Within r2SCAN, trigonal La$_3$Al$_4$Ge$_6$(10$\bar{1}$3) surface (P$\bar{3}$m1) (top layer Al, then Al and LaGe$_2$) is found to have an outward displacement of the outermost Al atoms relative to the slab centre of -0.58 Å.
Within r2SCAN, the (010) surface of AgPtF5 (C2/c) (ending in 2 F over Ag) is found to have an outward displacement of the outermost F atoms relative to the slab centre of -0.06 Å.
rhombohedral Ba$_4$ZrO$_6$(11$\bar{2}$0) surface (R$\bar{3}$c) (top layer 2 Ba, then 2 O) was studied in r2SCAN, where its outward displacement of the outermost Ba atoms relative to the slab centre equals -0.21 Å.
alpha-MnSe(311) surface (Fm$\bar{3}$m) (top layer a half layer of Se, then Mn) was studied in r2SCAN, where its outward displacement of the outermost Se atoms relative to the slab centre equals 0.22 Å.
orthorhombic Hf$_3$AlN(130) surface (Cmcm) (top layer Al, then 3 Hf) was studied in r2SCAN, where its outward displacement of the outermost Al atoms relative to the slab centre equals 0.04 Å.
Within r2SCAN+rVV10, the (0001) surface of CsSmS2 (R-3m) (ending in half a plane of Cs over S) is found to have an outward displacement of the outermost Cs atoms relative to the slab centre of -0.33 Å.
Within r2SCAN+rVV10, orthorhombic GeSe$_2$(100) surface (Ibam) (top layer Se, then Ge) is found to have an outward displacement of the outermost Se atoms relative to the slab centre of 0.07 Å.
Within r2SCAN, orthorhombic Y$_3$Pd(001) surface (Pnma) (top layer Pd, then Y) is found to have an outward displacement of the outermost Pd atoms relative to the slab centre of -0.51 Å.